Calculated properties

CoPtNi6Si8 in Pm, monoclinic by PET-OMat-S (machine-learned potential) -> average volume per atom 12.5 A^3/atom
Ga2In2AsSb3 in Pm, -1% biaxial strain in the (100) plane by LDA -> average volume per atom 28.8 A^3/atom
GaSBr in Pmmn, orthorhombic, -2.4% uniaxial strain parallel to [010] by PBE+D3(BJ) -> average volume per atom 22.9 A^3/atom
LaAg2Al3 in P6/mmm, hexagonal by MACE-MPA-0 (machine-learned potential) -> average volume per atom 20.0 A^3/atom
Mn3Ga in Pm-3m, cubic by MACE-MPA-0 (machine-learned potential) -> average volume per atom 12.8 A^3/atom
K3Li3PAs in R3m, rhombohedral by PET-MAD-S 1.6 (machine-learned potential) -> average volume per atom 27.4 A^3/atom
Co5Mo3 in R32, rhombohedral by AM05 -> average volume per atom 12.0 A^3/atom
Zn3SSeTe in P3m1, trigonal, under biaxial strain of -3% in the (11-20) plane by Stillinger-Weber (force field) -> average volume per atom 23.1 A^3/atom